First-principles data

Ca2LaRh [Cmcm], Rh-site Co (Co_Rh), 1 in 6 by GGA-PBEsol => density of states within about 0.4 eV of the Fermi level 0.773 states/eV per atom
Mn2Ga3 [P4/m], (1 0 0) face, 9.0 Å film by r²SCAN => mean distance to the nearest neighbour 2.633 Å, distance between the film's outermost nuclei 8.407 Å, shortest distance between two atoms 2.586 Å